Simulation summary

Calculations on the O atom (of those within 4 Å) whose 1s level changes most at an O vacancy holding two H (charge 0) in amorphous oxide of In and Zn in the atomic ratio 1:3 with HSE06 on r²SCAN geometries (remark: such values missed their lab check; a learned potential made the glass; some sites include a lasting rearrangement of the glass) yield a ¹⁷O C_Q magnitude (mean of 4 sites) of 4.45 MHz, a lower end of the range of ¹⁷O C_Q magnitudes across 4 sites of 3.56 MHz, an unsigned ¹⁷O QCC (C_Q), max. over 4 sites of 5.14 MHz and a standard deviation (1σ) of the magnitude of the ¹⁷O quadrupolar coupling constant C_Q over 4 sites of 0.73 MHz.
Calculations on an O vacancy (charge +1; the missing O was bonded to 1 In and 2 Ga; nearest metals Ga at 1.5 Å, Ga at 2.1 Å, In at 2.2 Å, Ga at 3.4 Å and Ga at 3.4 Å) in amorphous oxide of In and Ga in the atomic ratio 1:2 with LAK on r²SCAN geometries (remark: not checked against measurements; a learned potential made the glass; this form is never the stable one in HSE06) yield a standard deviation of the complete electron paramagnetic resonance line shape from hyperfine coupling to indium, gallium and hydrogen nuclei of 170.7 mT, an RMS field spread σB of the whole In, Ga and H EPR hyperfine pattern about its center of gravity (largest single-nucleus contribution excluded) of 31.8 mT and a fractional spin participation ratio in a supercell of approximately 180 atoms of 0.048.
With r2SCAN meta-GGA, we obtain for a periodically ordered alloy containing 1 B_Si per 32 Si lattice sites in Si (Fd-3m, #227) (electrically neutral I-43m cell of Si31B, tensile test along [111], fully relaxed apart from the imposed strain) (remark: past the peak, where the crystal may have given way) a lateral strain in the [1-10] direction at 17.2% elongation of -1.6 %.
Calculations on an S atom (bonded to 3 Si of the surface) of adsorbed atomic S on clean CoSi2(111) surface with Si–Co–Si trilayer termination (surface concentration Γ = 0.91 nm⁻²) with RPBE ΔSCF on r²SCAN+rVV10 geometries (remark: not checked against measurements; a bond of the surface opens) yield a XPS chemical shift of S 2p3/2 vs. S bonded to 2 H in H2S(g) (adsorbate-free surface work function added) of -3.45 eV.
With HSE06 on r²SCAN geometries, we obtain for Ca on Al's site at the I2 stacking fault on (0001) in AlN (P63mc) (charge -1) (remark: not checked against measurements) a dopant segregation energy at the site closest to the fault plane, taken from the side of the polar fault with the lower dopant energy, negative values meaning segregation is favored of 0.328 eV and a minimum segregation energy over sites near the planar fault, for the side of the polar fault on which the defect has the lower energy, negative if bound to the fault of 0.194 eV.
With ωB97M-V//ωB97X-D3(BJ), we obtain for the homogeneous gas-phase protolytic reaction between GeH4 and HI producing GeH3I and H2 a ΔH_rxn at 298 K of -60.9 kJ/mol, a Gibbs free energy of reaction at 100 °C and 1 bar of -57.3 kJ/mol, a Gibbs free energy of reaction at 200 °C and 1 bar of -56.7 kJ/mol, a Gibbs free energy of reaction at 300 °C and 1 bar of -56.3 kJ/mol and a Gibbs free energy of reaction at 400 °C and 1 bar of -56.1 kJ/mol.
Calculations on thermal ALD of CuAl2 on Al-terminated θ-CuAl2(001) from Cu(P(CH3)3)Cp, then AlCl3, then H2 (doses: 10 Pa for 2 s then 100 Pa for 10 s then 100 Pa for 10 s, with 5 s purges) with a mean-field microkinetic model on RPBE//rev-vdW-DF2 (worse than guessing on published processes) (remark: this model missed its lab check; the precursor already loosens a ligand as it lands; the model has no sink for the precursor's carbon, so any that stays limits growth; some by-products' volatility is assumed; saturation is unsure, as dense layers rebuild the surface; no growth of CuAl2; that may be false, as this functional puts deposition too far uphill; not yet steady) yield a net GPC (Al, 100 °C) of 0.00 atoms/nm² and a net GPC (Cu, 100 °C) of 0.0051 atoms/nm².
Calculations on the aqueous cleavage of the Si-O bond of Si(OH)3-OSi(OH)3 (a cluster model of SiO2) by water (helped by ethylenediamine) (3 further explicit waters, etchant at 1 mol/L, associative path) with r²SCAN-D4/SMD//B3LYP-D4 (remark: this method missed its lab check; the change with temperature is unreliable) yield a log₁₀(k_TST/s⁻¹) per bond (80 °C, [etchant] = 1 M) of 5.5.
With optB88-vdW//rev-vdW-DF2, we obtain for the surface reaction SiCH3* + H* → CH4* + Si* on the Si-terminated Mo3Si(110) surface (remark: not checked against measurements) a reaction energy with each species adsorbed separately of -0.14 eV.
With r2SCAN meta-GGA, we obtain for O on N's site next to interstitial O in β-Si3N4 (P63/m) (in its lowest form at each charge) (remark: not checked against measurements) an Ω_rel for q = -3 with EF at the valence-band maximum of 5.7 Å³, an Ω_rel for q = -3 with EF at the conduction-band minimum of -1.2 Å³, a ∂E^f/∂ε_biax, (001) plane, tensile ε > 0, q = -3, EF = VBM of -198 meV/%, a dE_f/dε for uniaxial stress ∥ [100] (ε > 0 in tension, q = -3, EF = E_VBM, min. over orientations) of -137 meV/% and a max. dE_f/dε over orientations (uniaxial stress ∥ [100], tensile ε > 0, q = -3, EF = E_VBM) of 59 meV/%.
Calculations on Ca/Nb co-substituted Pca2₁ HfO2 (Ca on 3.12% of cation sites, Nb on 6.25% of cation sites) (fully relaxed (zero stress), one Hf29Nb2CaO64 SQS realization, single ferroelectric domain, Voigt axes 1 ∥ long lattice vector and 3 ∥ P counted from fluorite) with r2SCAN meta-GGA (remark: not checked against measurements) yield a piezoelectric modulus d33 of -1.4 pm/V, a piezoelectric modulus d31 of -4.5 pm/V, a piezoelectric modulus d32 of -1.8 pm/V, a piezoelectric modulus d15 of -3.3 pm/V, a piezoelectric modulus d24 of 7.4 pm/V and a d33,f piezo coefficient of a clamped thin film (c-axis direction) of -3.18 pm/V.
Calculations on gaseous Ir(CO)(N2) (name: carbonyl(dinitrogen)iridium) with ωB97M-V without VV10//ωB97X-D3(BJ) yield a dipole moment μ of 2.19 D.
Calculations on the second transition state in the aqueous cleavage of the Ge-O bond of Ge(OH)3-OSiH3 (a cluster model of SiGe's oxide) by NH2OH (by its O) (3 further explicit waters, etchant at 1 mol/L, associative path; at this point: Ge-O breaks and H transfer) with ωB97M-V/SMD//B3LYP-D4 yield a Wiberg bond index of the Ge–O bond to the leaving group of 0.24, a partial charge on the central Ge from IAO population analysis of 1.73 e and a charge of the departing O atom in the intrinsic atomic orbital basis of -0.91 e.
Calculations on the gas-phase reaction YCl2Br → YCl2 + Br with ωB97M(2)//PBE0-D3(BJ) (remark: not checked against measurements) yield a bond strength as the dissociation enthalpy at T = 298 K of 444.5 kJ/mol.
With r²SCAN+rVV10, we obtain for a full inhibitor layer of trichloro(propyl)silane (bound by Si(nPr)Cl3 + H* → SiC3H7Cl2* + HCl) on a-HfO2 slab with 6.7 surface OH per nm² (supercell area 1.19 nm², surface density 2.5 molecules per nm²) (remark: one patch of a glass that a learned potential made) a mean d_Si-O at the adsorbate-surface interface of 1.61 Å, a mean d_Cl-Hf at the adsorbate-surface interface of 3.03 Å, a mean Bader (QTAIM) charge of a molecule's largest adsorbed fragment of 0.82 e and a difference in cell dipole moment, inhibited minus uninhibited surface (positive if its positive end points outward) of -0.22 e Å.
With DFT (PBEsol), we obtain for ZrO2:Al (Pca2₁, 18.8% cation-site substitution, 4.69% of O sites vacant for charge balance) (0 GPa, Zr26Al6O61 quasirandom supercell, single configuration) (remark: not checked against measurements; the polar phase is strongly distorted) a direction-averaged optical permittivity of 5.10.
Calculations on Fe_Si in alpha-quartz O2Si (P3221, #154) (charge +1, spin 3/2, about C2 symmetry, nucleus: Si with 4 O at 1.60 to 1.69 Å, 3.13 Å from the atom with the most spin, mean of 2 alike) with r²SCAN on HSE06 geometries (remark: the isotropic part lacks core polarization) yield an isotropic hyperfine interaction with the ²⁹Si nucleus of -6.24 MHz and a silicon-29 dipolar hyperfine coupling constant (A∥ − A_iso)/2 of -0.93 MHz.
With ωB97X-D3(BJ), we obtain for gaseous SiCl3(NEt2) (name: trichloro(diethylamino)silane) a Hirshfeld charge of the silicon atom of 0.37 e, a minimum Hirshfeld charge on a single Cl atom of -0.13 e, a most positive Hirshfeld charge on a single Cl atom of -0.10 e and a net charge on the diethylamido moiety from Hirshfeld population analysis of -0.04 e.
Calculations on a (001)-oriented orthorhombic Rh2Si surface (Pnma, #62) (outer planes as cut: Rh/Si/Rh/Rh at depths of 0.0/0.3/0.9/1.7 Å, axes: 5.5 × 3.9 × 7.4 Å) with r²SCAN+rVV10//rev-vdW-DF2 (remark: not checked against measurements) yield a surface energy σ of 2.65 J/m^2.
Calculations on orthorhombic Ge2Pt (Pnnm, #58) (structure optimized with r2SCAN, axes chosen so that b > a > c) with HSE06 hybrid DFT yield a ρλ along the a axis at constant λ of 21.2 ×10⁻¹⁶ Ω m², a ρλ along the b axis at constant λ of 13.3 ×10⁻¹⁶ Ω m², a ρλ along the c axis at constant λ of 18.6 ×10⁻¹⁶ Ω m² and a ratio λ/⟨σ⟩ of mean free path to direction-averaged conductivity (constant λ) of 17.1 ×10⁻¹⁶ Ω m².
Calculations on orthorhombic CaCd2 (Imma, #74) (r2SCAN-relaxed structure, a < b < c) with HSE06 + Boltzmann transport with a constant relaxation time (remark: the same calculation in r2SCAN missed its lab check on Hall coefficients for a constant mean free path; a component's sign depends on the scattering that is assumed) yield an ordinary Hall coefficient for B ∥ a and ωcτ ≪ 1 at 295 K (RH < 0 for electrons) of -0.181 ×10⁻¹⁰ m³/C, an ordinary low-field Hall coefficient RH for B ∥ b at 295 K (negative for electrons) of 2.34 ×10⁻¹⁰ m³/C, a normal Hall coefficient at 295 K in a weak magnetic field parallel to c (negative for n-type conduction) of 0.371 ×10⁻¹⁰ m³/C and a direction-averaged ordinary low-field Hall coefficient RH at 295 K (negative for electrons) of 0.843 ×10⁻¹⁰ m³/C.
Calculations on an isolated pair of neutral B and Al atoms (lowest electronic state found, positive if the Al end is positive) with scalar-relativistic r²SCAN yield a dipole moment at a separation of 1.3 Å of 0.71 D, a dipole moment at a separation of 1.4 Å of 0.84 D, a dipole moment at a separation of 1.5 Å of 0.99 D, a dipole moment at a separation of 1.6 Å of 1.12 D and a dipole moment at a separation of 1.8 Å of 1.35 D.
Calculations on a H_i-v_C pair in cubic diamond (C) (charge 0, spin 3/2, about C3v symmetry, nucleus: H with 1 C at 1.12 Å, part of the defect, 1.95 Å from the atom with the most spin) with HSE06 hybrid DFT (remark: a state with opposed spins is lower; not HSE06's ground state) yield a ¹H Fermi contact coupling of 0.81 MHz, an electron–nuclear dipolar coupling A_dip of ¹H (A∥ = A_iso + 2A_dip) of 7.12 MHz, a spin density integrated over the atom's Voronoi cell of 0.190 electrons, a s-orbital spin population in the atom's PAW sphere of 0.001 electrons and a Np↑ − Np↓ in the atom's PAW sphere of 0.020 electrons.
With transition-state theory on HSE06-D3(BJ)//r²SCAN+rVV10, we obtain for the reaction MoO2Br2 → MoO2Br* + Br* at a full inhibitor layer of bis(dimethylamino)dimethylsilane (bound by SiMe2(NMe2)2 + H* → SiC4H12N* + C2H7N; 1.8 per nm²), less one molecule per cell, on a-Al2O3 slab with 7.2 surface OH per nm² (cell footprint 1.11 nm², gas pressure set to 10 Pa) (remark: not checked against measurements; one patch of a glass that a learned potential made; the product can fall back, so it assumes a further step that takes 1 s; the slab has a lower form; with estimated vibrations) a common logarithm of the net per-site reaction rate in s⁻¹ at 250 °C, competition from other reactions ignored of -3.9, a common logarithm of the net per-site reaction rate in s⁻¹ at 400 °C, competition from other reactions ignored of -4.6 and a common logarithm of the net per-site reaction rate in s⁻¹ at 550 °C, competition from other reactions ignored of -6.3.